At the GGA-PBEsol level, MnSi [F-43m, #216] shows a density of 3.665 g/cm³, a mean distance to the nearest neighbour of 2.303 Å, a lattice constant a of 5.319 Å and a shortest distance from Mn to another atom of 2.303 Å. In experiments on MnSi (P213), the density is 5.9 g/cm³ (288 K).

At the GGA-PBEsol level, TlY2CuS4 [Cmcm, #63] shows a density of 5.407 g/cm³, a mean distance to the nearest neighbour of 2.552 Å, a lattice constant a of 3.894 Å, a lattice constant b of 13.39 Å, a lattice constant c of 13.53 Å and a mean distance from the Tl site to its 6 nearest neighbours of 3.160 Å.